[DFT-PBEsol] CuGaBr4 (space group I-4): shear modulus (VRH average) = 6.53 GPa, E_VRH = 15.64 GPa, C11 = 13.47 GPa, C12 = 1.81 GPa, C13 = 8.86 GPa
[MACE-MPA-0 (machine-learned potential)] Sc3As2Se (space group C2/m), C2/m order: shear modulus (VRH average) = 56.47 GPa, E_VRH = 135.9 GPa, maximum zone-centre phonon frequency ω_max of the modelled cell = 231.9 cm⁻¹, energy relative to the Immm ordering = 0.821 meV atom⁻¹, Poisson's ratio from the Hill-averaged bulk and shear moduli = 0.204, polycrystalline P-wave velocity = 5.572 km s⁻¹
[SevenNet-l3i5 (machine-learned potential)] CdO (space group Fm-3m): shear modulus (VRH average) = 42.16 GPa, E_VRH = 113.9 GPa, C11 = 179.9 GPa, C12 = 101.1 GPa, C44 = 44.10 GPa, Poisson's ratio from the Hill-averaged bulk and shear moduli = 0.351
[MACE-MPA-0 (machine-learned potential)] LiRuO₃ (space group R3c): shear modulus (VRH average) = 67.18 GPa, E_VRH = 174.4 GPa, C11 = 244.6 GPa, C12 = 89.97 GPa, C13 = 109.8 GPa, C33 = 190.6 GPa